Computed values

ωB97X-D3(BJ) gives gaseous W(CO)4(thf)⁺ (doublet, cation of: tetracarbonyl(tetrahydrofuran)tungsten) a max. Hirshfeld spin population per carbonyl ligand of 0.18 and a Hirshfeld spin population on the tetrahydrofuran ligand of 0.01.